Al/Nb co-doped orthorhombic Pbcn Hf₀.₅Zr₀.₅O₂ with 12.5% Al and 12.5% Nb on the cation sites (zero stress, one Hf₁₂Zr₁₂Al₄Nb₄O₆₄ special quasirandom structure (SQS)) was studied in DFT-PBEsol (remark: not checked against measurements), where its ΔE relative to the polar Pca2_1 phase equals 15.8 meV per formula unit. Zn:Hf₀.₅Zr₀.₅O₂ in the antipolar Pbca phase, 9.38 cation% Zn, with compensating V_O on 4.69% of O sites (zero stress, one Zr₁₅Hf₁₄Zn₃O₆₁ special quasirandom structure (SQS)) was studied in DFT (r2SCAN) (remark: not checked against measurements), where its ΔE relative to the polar Pca2_1 phase equals -9.1 meV per formula unit.